First-principles data

[PBEsol] Cd-substituted perovskite SrZrO₃ (1 Cd on Sr sites per 8 formula units), zero stress, Pm, pseudocubic a ≤ b ≤ c (remark: not checked against measurements; includes local shifts around the defects): mean polar displacement of Zr along a = 0.016 Å, mean polar displacement of Zr along b = 0.004 Å, mean polar displacement of Zr along c = 0.000 Å